{"compound": "CuF6Mn2", "space_group": "Cmmm, no. 65", "method": "r2SCAN+U", "net magnetic moment μ [μB per atom]": 1.00}
{"compound": "AgAu4Mg2Pb", "space_group": "P63/mmc, no. 194", "method": "r2SCAN", "net magnetic moment μ [μB per atom]": 0.00}
{"compound": "Ni3O6Pb", "space_group": "C2/m, no. 12", "method": "r2SCAN", "net magnetic moment μ [μB per atom]": 0.00}
{"compound": "AlC2Ta3 MAX phase", "method": "r2SCAN", "net magnetic moment μ [μB per atom]": 0.00}
{"compound": "CoLiNbO6V", "space_group": "P1, no. 1", "method": "r2SCAN+U", "net magnetic moment μ [μB per atom]": 0.20}
{"compound": "Ra5Ag2O9", "space_group": "I4/mmm", "method": "r2SCAN", "remark": "the magnetic order is undecided", "net magnetic moment μ [μB per atom]": 0.00}
{"compound": "CdNa2O2", "space_group": "Ibam, no. 72", "method": "PBE", "net magnetic moment μ [μB per atom]": 0.00}
{"compound": "(CNCl)3(CCl4)", "space_group": "R3", "method": "r2SCAN+rVV10", "net magnetic moment μ [μB per atom]": 0.00}